According to r²SCAN+rVV10, MoO2Cl2 adsorbed on a full inhibitor layer of ethanol (bound by EtOH → C2H5O* + ½ H2; 4.7 per nm²), less one molecule per cell, on clean (111) facet of Cu (surface cell area 1.48 nm²) (remark: a better pose may have been missed; the inhibitors move aside, over an unknown barrier) has a shortest Cl–Cu distance between the molecule and the surface (Cl in the molecule, Cu in the surface) of 2.38 angstrom, a shortest O–Cu distance between the molecule and the surface (O in the molecule, Cu in the surface) of 2.00 angstrom, a shortest Mo–Cu distance between the molecule and the surface (Mo in the molecule, Cu in the surface) of 2.56 angstrom, a height of the precursor Mo atom above the topmost heavy atom of the undisturbed layer of -1.0 angstrom and a net Bader charge on the adsorbed molecule of -0.98 e.